Calculated properties

[HSE06 ΔSCF on r2SCAN+rVV10 geometries] bare, unpassivated (001) surface of the monoclinic polymorph of HfO2, surface Hf atom (bonded to 6 O; 0.9 Å below the adsorbate-free surface's top heavy atom) beside reacted Si2H6 (split into H5Si2 (on Hf and O) and H (on Hf)), coverage 0.95 per nm² (remark: its lab check passed, but had no case like this; the surface is metastable, as it has a lower form; other products may be lower; less sure for a transition metal in a compound): core-level Hf 4f7/2 binding-energy shift (relative to the substrate's own line) = -0.02 eV